Simulation summary

| crystal | space group | case | theory | average DOS within approximately ±0.4 eV of the Fermi level [states/eV per atom] |
|---|---|---|---|---|
| δ-MoN | P63mc | neutral Mo vacancy (site 1 of 2), 32-atom cell | DFT (LDA) | 0.406 |
| GePdPt | Cm, No. 8 | - | DFT-PBEsol | 0.210 |
| Al$_2$C$_4$Nb$_3$Ti$_3$ | P3m1, No. 156 | - | rSCAN | 0.311 |
| alpha-molybdenum diboride | P6/mmm, No. 191 | neutral B vacancy, 24-atom cell | DFT-r2SCAN | 0.435 |